{"compound": "SrSbO3", "space_group": "P21/c", "method": "DFT (r2SCAN)", "cell volume per atom [Å³/atom]": 14}
{"compound": "WLiCs2F6", "space_group": "#59", "method": "r2SCAN+U", "cell volume per atom [Å³/atom]": 17}
{"compound": "Rh2LaAsP", "space_group": "#129", "method": "DFT (r2SCAN)", "cell volume per atom [Å³/atom]": 18}
{"compound": "La5NiAg2", "space_group": "Pbam", "method": "DFT (r2SCAN)", "cell volume per atom [Å³/atom]": 30}